DFT results

compound & symmetry & functional & remark & result & measured \\
\hline
Nd2O3 & P-3m1 & hybrid DFT (HSE06) & 4f levels left out & theoretical bandgap 5.3 eV & band gap 4.6 eV \\
Mg(OH)2·H2O & P1 & r2SCAN+D3 & - & mass per unit volume 2.11 g/cm3; energy relative to competing phases 56 meV atom⁻¹ & - \\
Ba2CoWO6 & Fm-3m & DFT (PBE) & - & formation energy from the elements -2.3 eV per atom & - \\
Sn2(BO3)Br & P321 & DFT (PBE) & - & mass per unit volume 4.40 g/cm3; energy relative to competing phases -26 meV atom⁻¹; E_coh 4.93 eV per atom & - \\